First-principles data

| Crystal | Space group | Method | Result |
|---|---|---|---|
| delafossite LuAgO₂ | No. 166 | r2SCAN meta-GGA | density 8.38 g/cm³; energy above competing phases -4 meV/atom; cohesive energy 5.69 eV/atom |
| orthorhombic ScPtSi | No. 62 | r2SCAN meta-GGA | density 8.96 g/cm³; energy above competing phases -56 meV/atom; cohesive energy 6.06 eV/atom; states at Fermi level 0.37 per eV per atom |
| Ca2BrCl3 | P21 | r²SCAN+rVV10 | density 2.82 g/cm³; cohesive energy 4.30 eV/atom |
| tetragonal KNiAs | No. 129 | r²SCAN+rVV10 | density 4.48 g/cm³; energy above competing phases 57 meV/atom; cohesive energy 3.34 eV/atom; states at Fermi level 0.76 per eV per atom |